the gas-phase dissociative ionization e⁻ + MnCp(CO)2(PF3) → MnCp(CO)2 + PF3⁺ + 2 e⁻ / r2SCAN-D4//ωB97X-D3(BJ) (remark: not checked against measurements; the double hybrid and the other functionals disagree; a ground state's spin is unsure) / minimum energy thermochemically required for the reaction at 0 K 13.29 eV
cubic RuTi (Pm3̄m), O trapped at a vacancy of Ru, O next to 1 Ru and 4 Ti / r2SCAN+rVV10 on rescaled r2SCAN geometries (remark: not checked against measurements) / binding energy of interstitial oxygen to the vacancy excluding ZPE (positive for attraction) 2.61 eV / vacancy trap binding energy for the oxygen interstitial (attraction positive, r2SCAN ZPVE included) 2.61 eV
rhombohedral perovskite lanthanum aluminate, Ag in an interstitial position / r2SCAN with HSE06 band edges (remark: a lower state may be missing; the guest may have taken a host atom's site; not converged with the cell's size; less sure for a partly filled d or f shell; r2SCAN misplaces the host's 4f levels; the host's gap may be too narrow) / (1+/1-) defect level above the top of the valence band 4.91 eV / (1+/1-) defect level below the bottom of the conduction band 0.41 eV
bare Ni(111) substrate, ordered monolayer of the carboxylic acid C13H26O2 (R-COOH → RCOO* + ½ H2, R = dodecyl) / optB88-vdW on rev-vdW-DF2 geometries (remark: not checked against measurements; a small difference, which magnifies errors) / grafting energy per additional molecule between grafting densities of 3.85 and 4.81 nm⁻² (negative = favourable) -2.5 eV / grafting energy per additional molecule between grafting densities of 4.81 and 5.50 nm⁻² (negative = favourable) -2.0 eV
gas-phase reaction Ru(C2H5)Cp(CO)2 + cyclo[OSiH2OSiH2OSiH2OSiH2] → Ru(OSiH2OSiH2OSiH2OSiH2CH2CH3)Cp(CO)2, second reactant: a molecular model of a siloxane ring of four Si; surface modeled: silica / transition-state theory with Eckart tunneling on ωB97M-V//ωB97X-D3(BJ) (remark: not checked against measurements) / log10 of the high-pressure-limit rate constant (cm³ molecule⁻¹ s⁻¹) at 100 °C -48.2 / log10 of the high-pressure-limit rate constant (cm³ molecule⁻¹ s⁻¹) at 200 °C -41.6 / log10 of the high-pressure-limit rate constant (cm³ molecule⁻¹ s⁻¹) at 300 °C -37.3
fragmentation of surface-bound SiH₃N(CH₃)₂ into N(CH₃)₂ and SiH₃ adsorbates on Si-terminated NbSi₂(101̄2) after preadsorption of 16.9 × 10¹⁴ Nb atoms/cm², 1.53 nm² cell / optB88-vdW//rev-vdW-DF2 (remark: the same calculation in rev-vdW-DF2 missed its lab check on clean surfaces' barriers; the surface itself rearranges; counts from the reactant's rearranged layer; the layer is metastable; only an estimate, as no saddle converged; the clean surface's value is doubtful) / ΔE_a,app (covered − clean), with gas-phase reference states -1.72 eV
zinc blende gallium arsenide (F4̄3m), Na incorporated on the Ga sublattice, in its lowest form at each charge / DD-r2SCAN / relaxation volume in charge state -2 with the Fermi level at the valence band maximum 14.3 Å^3 / relaxation volume for q = -2, E_F at the CBM -22.2 Å^3 / sensitivity of the defect formation energy to biaxial tensile strain in the (001) plane, charge state -2, electron chemical potential at the VBM -77 meV/% / strain sensitivity of the charged-state formation energy at the VBM, q = -2, uniaxial tensile stress along [110], signed per unit tensile strain -38 meV/%
hexagonal lanthanum oxide (P3̄m1), pair made of Hf incorporated on the La sublattice and Hf incorporated on the La sublattice, charge -1, spin 1/2, about C1 symmetry, nucleus: Hf with 6 O at 2.10 to 2.17 Å, part of the defect, 3.79 Å from the atom with the most spin / PBEsol on HSE06 geometries (remark: this charge is never the stable one; the cell is far too small for this state; the isotropic part lacks core polarization) / ¹⁷⁷Hf isotropic hyperfine parameter a_iso 16.6 MHz / dipolar ¹⁷⁷Hf hyperfine coupling constant T (A∥ = a_iso + 2T) 0.22 MHz